First-principles data

| Compound | Space group | Method | Result | expt. |
|---|---|---|---|---|
| CePrH2Cl4 | P-6m2 | r2SCAN+rVV10 shifted to the HSE06 gap | ordinary refractive index at 589 nm 1.85; refractive index along the c axis at 589 nm 1.74 | - |
| β-Ca₂(SO₄)₂·H₂O | - | r2SCAN shifted to the HSE06 gap | ordinary refractive index at 589 nm 1.59; refractive index along the c axis at 589 nm 1.60 | (CaSO4)2H2O (bassanite, C2): refractive index = 1.55 (at 589 nm, in the basal plane); CaSO4(H2O)0.5 (alloy, bassanite, C2): refractive index = 1.586 (at 589 nm, along c, synthetic hemihydrate) |
| Rb₂TaOCl₅ | I4mm | r2SCAN+rVV10 shifted to the HSE06 gap | ordinary refractive index at 589 nm 1.83; refractive index along the c axis at 589 nm 1.80 | - |
| Na₂FeTcF₈ | Cmmm | r2SCAN+U shifted to the HSE06 gap | refractive index n along [100] at λ = 589 nm 1.55; refractive index along the b axis at 589 nm 1.50; refractive index along the c axis at 589 nm 1.61 | - |
| MoO₂ICl | Cc | r2SCAN+rVV10 shifted to the HSE06 gap | refractive index along the c axis at 589 nm 1.16; index of refraction for 589 nm light polarized perpendicular to the bc-plane 2.90; refractive index along the b axis at 589 nm 2.78 | - |
| Cs₂MoSCl₅ | I4mm | r2SCAN+U+rVV10 shifted to the HSE06 gap | ordinary refractive index at 589 nm 2.03; refractive index along the c axis at 589 nm 2.60 | - |
| TlGeBrF₆ | P1 | r2SCAN shifted to the HSE06 gap | principal refractive index at 589 nm (23° from b) 1.71; RI at 589 nm (14° from the c axis) 1.87; refractive index n along [100] at λ = 589 nm 2.34 | - |
| TcP₃ | Pnma | r2SCAN shifted to the HSE06 gap | refractive index n along [100] at λ = 589 nm 4.21; refractive index along the b axis at 589 nm 4.54; refractive index along the c axis at 589 nm 4.64 | - |
| YMoN₃ | Cmcm | r2SCAN shifted to the HSE06 gap | refractive index n along [100] at λ = 589 nm 3.46; refractive index along the b axis at 589 nm 2.92; refractive index along the c axis at 589 nm 3.34 | - |
| C22H14Br2F4N6O2Zn | C2 | r2SCAN+rVV10 shifted to the HSE06 gap | RI at 589 nm (11° from the c axis) 1.76; refractive index along the b axis at 589 nm 1.87; n (λ = 589 nm, E at 20° to a) 2.02 | - |
| W₂MoTe₂Se₄ | P-6m2 | r2SCAN+rVV10 shifted to the HSE06 gap | ordinary refractive index at 589 nm 4.28; refractive index along the c axis at 589 nm 3.45 | - |
| BaSrOSe | Pca2₁ | r2SCAN+rVV10 shifted to the HSE06 gap | refractive index n along [100] at λ = 589 nm 2.08; refractive index along the b axis at 589 nm 2.10; refractive index along the c axis at 589 nm 2.09 | - |
| SrTeS2 | C2/c | r2SCAN+rVV10 shifted to the HSE06 gap | RI at 589 nm (9° from the c axis) 2.16; refractive index along the b axis at 589 nm 3.36; n (λ = 589 nm, E nearly ⊥ bc) 3.26 | - |
| RbCl4F | C2/c | r2SCAN+rVV10 shifted to the HSE06 gap | RI at 589 nm (33° from the c axis) 1.51; refractive index along the b axis at 589 nm 1.96; n (λ = 589 nm, E at 39° to a) 2.04 | - |
| BiS₂ | C2/m | r2SCAN shifted to the HSE06 gap+SOC | refractive index at 589 nm normal to the ab plane 3.34; refractive index n along [100] at λ = 589 nm 3.65; refractive index along the b axis at 589 nm 3.79 | - |
| KZnP3O9 | R3 | r2SCAN shifted to the HSE06 gap | ordinary refractive index at 589 nm 1.54; refractive index along the c axis at 589 nm 1.52 | - |
| Sr₃BN₃ | P4/mmm | r2SCAN shifted to the HSE06 gap | ordinary refractive index at 589 nm 2.21; refractive index along the c axis at 589 nm 3.02 | - |
| MgV₂(PO₄)₂(OH)₂ | P-1 | r2SCAN+U shifted to the HSE06 gap | RI at 589 nm (48° from the c axis) 1.70; n (λ = 589 nm, E at 23° to a) 1.76; principal refractive index at 589 nm (15° from b) 1.80 | - |
| Sb₂TeSe₂ | R3m | r2SCAN shifted to the HSE06 gap+SOC | ordinary refractive index at 589 nm 4.81; refractive index along the c axis at 589 nm 6.24 | - |
| Li₃BiI₆ | C2 | r2SCAN shifted to the HSE06 gap+SOC | RI at 589 nm (close to the ab-plane normal) 2.72; n (λ = 589 nm, E at 7° to a) 2.79; refractive index along the b axis at 589 nm 2.82 | - |
| Cs₂CrI₂Cl₂ | Cmce | r2SCAN+U+rVV10 shifted to the HSE06 gap | refractive index n along [100] at λ = 589 nm 1.88; refractive index along the b axis at 589 nm 1.85; refractive index along the c axis at 589 nm 1.85 | - |
| KNaGdTaO₅ | P4/nmm | r2SCAN shifted to the HSE06 gap | ordinary refractive index at 589 nm 1.87; refractive index along the c axis at 589 nm 1.86 | - |
| SnO | I4/m | r2SCAN+rVV10 shifted to the HSE06 gap | ordinary refractive index at 589 nm 2.47; refractive index along the c axis at 589 nm 2.90 | SnO (P4/nmm): refractive index = 2.78 (at 589 nm) |
| Ag₂PdCl₂F₂ | Cmce | r2SCAN shifted to the HSE06 gap | refractive index n along [100] at λ = 589 nm 2.10; refractive index along the b axis at 589 nm 2.00; refractive index along the c axis at 589 nm 2.05 | - |
| SrRhF₆ | R-3 | r2SCAN shifted to the HSE06 gap | ordinary refractive index at 589 nm 1.69; refractive index along the c axis at 589 nm 1.76 | - |
| Rb₃AuSn₄ | Pmmn | r2SCAN shifted to the HSE06 gap | refractive index n along [100] at λ = 589 nm 3.01; refractive index along the b axis at 589 nm 3.50; refractive index along the c axis at 589 nm 2.91 | - |
| ScAl₃C₃ | P6₃/mmc | r2SCAN shifted to the HSE06 gap | ordinary refractive index at 589 nm 3.36; refractive index along the c axis at 589 nm 3.51 | - |
| C₁₂H₈Br₂O₄S₂ | C2/c | r2SCAN+rVV10 shifted to the HSE06 gap | RI at 589 nm (close to the ab-plane normal) 1.97; refractive index along the b axis at 589 nm 2.06; n (λ = 589 nm, E at 9° to a) 2.15 | - |
| AgGaGeSe₄ | I-4 | r2SCAN+rVV10 shifted to the HSE06 gap | ordinary refractive index at 589 nm 3.12; refractive index along the c axis at 589 nm 3.07 | - |
| LiInI₄ | P2₁/c | r2SCAN+rVV10 shifted to the HSE06 gap | refractive index along the b axis at 589 nm 2.14; RI at 589 nm (34° from the c axis) 2.18; n (λ = 589 nm, E at 36° to a) 2.24 | - |
| Hf2Ni2AlBi | I-42d | r2SCAN shifted to the HSE06 gap | ordinary refractive index at 589 nm 4.49; refractive index along the c axis at 589 nm 4.71 | - |
| Na₂CaMgBi₂ | Pmc2₁ | r2SCAN+rVV10 shifted to the HSE06 gap | refractive index n along [100] at λ = 589 nm 4.15; refractive index along the b axis at 589 nm 4.16; refractive index along the c axis at 589 nm 4.36 | - |